Ni4Zr2ScGe2Si2 (Immm, #71); r²SCAN; imaginary part of the interband dielectric function at 3 eV 15; imaginary part of the interband dielectric function at 5 eV 11
Ca2YPd2 (P4/mbm); r²SCAN; imaginary part of the interband dielectric function at 3 eV 9.1; imaginary part of the interband dielectric function at 5 eV 4.2
La5ZnTe4 (lanthanum zinc telluride) (I4/m, #87); r2SCAN+rVV10; imaginary part of the interband dielectric function at 0.5 eV 41; imaginary part of the interband dielectric function at 0.75 eV 40; imaginary part of the interband dielectric function at 1 eV 26; imaginary part of the interband dielectric function at 1.25 eV 14; imaginary part of the interband dielectric function at 1.5 eV 9.7; imaginary part of the interband dielectric function at 2 eV 4.9
Sc-Rh-Ir compound Sc2RhIr (P4/mmm, #123); r²SCAN; imaginary part of the interband dielectric function at 0.5 eV 93; imaginary part of the interband dielectric function at 0.75 eV 78; imaginary part of the interband dielectric function at 1 eV 56; imaginary part of the interband dielectric function at 1.25 eV 34; imaginary part of the interband dielectric function at 1.5 eV 23; imaginary part of the interband dielectric function at 2 eV 11
Ca2NbPt3Si4 (calcium niobium platinum silicide) (P-4m2, #115); r²SCAN; imaginary part of the interband dielectric function at 3 eV 8.8; imaginary part of the interband dielectric function at 5 eV 8.6
SrBa2SbO6 (Fm-3m, #225); r²SCAN; imaginary part of the interband dielectric function at 0.5 eV 5.4; imaginary part of the interband dielectric function at 0.75 eV 2.8; imaginary part of the interband dielectric function at 1 eV 1.4; imaginary part of the interband dielectric function at 1.25 eV 0.49; imaginary part of the interband dielectric function at 1.5 eV 0.04; imaginary part of the interband dielectric function at 2 eV 0.24
Mg-Ag-In compound MgAg2In (Fm-3m, #225); r²SCAN; imaginary part of the interband dielectric function at 0.5 eV 32; imaginary part of the interband dielectric function at 0.75 eV 6.4; imaginary part of the interband dielectric function at 1 eV 2.1; imaginary part of the interband dielectric function at 1.25 eV 2.1; imaginary part of the interband dielectric function at 1.5 eV 9.2; imaginary part of the interband dielectric function at 2 eV 31
La-Pd-Al compound La2Pd3Al9 (Cmcm, #63); r²SCAN; imaginary part of the interband dielectric function at 3 eV 20; imaginary part of the interband dielectric function at 5 eV 8.5